HSE06 hybrid DFT run on missing O atom with 2 F atoms added, near the boundary of amorphous HfO2 on amorphous InGaZn4O7, distance from interface 1 into the amorphous InGaZn4O7: 0.6 Å (remark: one site in one model; shallow levels aren't counted) finished: stable charge across the gap of amorphous InGaZn4O7 = 0.00 e